Calculated properties

HSE12 run on rock salt tantalum monocarbide (Fm-3m, cubic), biaxial ε∥ = -3.6%, (111) plane finished: density of states within about 0.2 eV of the Fermi level = 0.230 states/eV per atom, mean Fermi velocity = 12.67 10⁵ m/s, energy relative to the unstrained cell = 67.11 meV/atom, mean in-plane stress, positive in tension = -28.54 GPa
r²SCAN run on Au4InSn2Sb (Pmm2, orthorhombic) finished: density of states within about 0.2 eV of the Fermi level = 0.390 states/eV per atom